optB88-vdW//r2SCAN+rVV10 gives the reaction N-H* + Hf(MeCp)2Me2 → N-Hf(MeCp)2Me* + CH4 (with that N pulled off the surface in the product's settled form, so that the unit has no bond to the surface; Hf(MeCp)2Me2 = dimethylbis(methylcyclopentadienyl)hafnium) on AlN(0001), with NH2 on three in four of the top Al atoms and NH3 on the rest (1.00 nm² cell) (remark: not checked against measurements; a product has no bond to the surface, and might desorb; the polar slab has an unscreened field) a reaction energy (from the separated reactants to the adsorbed products) of -0.44 eV, a reaction energy (from the separated reactants to the separated products) of -0.12 eV, a reaction energy (from the separated reactants to the separated products, with the surface annealed) of -0.37 eV and a desorption energy of the gaseous product of 0.32 eV.